Calculated properties

Crystal, Symmetry, Theory, Result, expt.
La3Ni, Pnma, PBEsol, cell parameter a 7.005 Å; length of lattice vector b 9.992 Å; lattice constant c 6.450 Å, -
tiemannite (mercuric selenide), -, rVV10, cell parameter a 6.292 Å, a = 6.084 Å (cubic)